DFT results

## MgZnGeO4 (Cmc21)
MS1 results
hole mass (harmonic mean over directions): 1.576 m_e

## Hf2CN4 (P-3m1)
TPSS results
formation energy: -1.2 eV/atom

## Zr3Sc3Ru2Pt4 (I4/mmm)
WC results
density of states within about 0.4 eV of the Fermi level: 0.637 states/eV per atom

## BaMgAsBr (P4/nmm), -2% biaxial strain in the (110) plane
PBEsol results
volume: 27 Å³/atom

## MoGeO2 (R-3m)
HSE06 results
lowest optical phonon at the zone centre (negative if imaginary): 82.35 cm⁻¹

## SrCaLi2P2 (P-3m1)
r²SCAN results
hole mass (harmonic mean over directions): 0.299 m_e

## α-TiPd, +2.4% biaxial strain in the (100) plane
HSE06 results
lowest optical phonon at the zone centre (negative if imaginary): 73.14 cm⁻¹

## Mg3Ge2CN6 (C2/m)
LDA results
mean electronic relative permittivity: 5.707
long-wavelength refractive index (mean over directions): 2.389

## Nb2TaIr (P42/mmc)
WC results
calculated band gap: 0.0 eV

## Ba2In2O5 (barium indate) (C2/m)
r²SCAN results
lattice constant a: 11.83 Å
lattice constant b: 4.346 Å
lattice constant c: 6.357 Å
density: 6.279 g/cm³
mean distance to the nearest neighbour: 2.198 Å
β of the conventional cell: 109.0 °

## Mo2O2BrCl7 (P1)
rVV10 results
bulk modulus: 17 GPa

## Co2Ni3Ag (P4/mmm), -0.75% biaxial strain in the (001) plane
PBEsol results
volume: 11 Å³/atom